DFT results

## MoNi$_3$ [Pm$\bar{3}$n]
PET-OMAD-S (machine-learned potential) results
lowest optical phonon at the zone centre (negative if imaginary): 88.06 cm⁻¹

## NaSrIrH6 [P3m1]
TM results
mean electron mass: 0.86 m_e

## Ca$_2$MgB$_2$O$_6$ [C2/m]
r²SCAN+D3(BJ)-ATM results
mean electron mass: 0.94 m_e

## ScSbO$_4$ [P2/c]
TPSS results
remark: doubtful: it includes the strain energy of another functional's geometry
energy of formation: -2.4 eV/atom

## Pd$_2$InAl [P4/mmm]
TPSS results
remark: doubtful
mean Fermi velocity: 8.740 10⁵ m/s

## In3Al3Sb2As4 [P3m1], -3% biaxial strain in the (11-20) plane
DSH results
computed band gap: 1.0 eV

## W3VSi4 [Pmmm]
MN15-L results
density of states within about 0.2 eV of the Fermi level: 0.573 states/eV per atom

## MgHgO$_2$ [R$\bar{3}$m], under uniaxial strain of +1% in the [1$\bar{1}$00] direction
MACE-MPA-0 (machine-learned potential) results
energy relative to the unstrained cell: 0.489 meV/atom
uniaxial stress, positive in tension: 1.124 GPa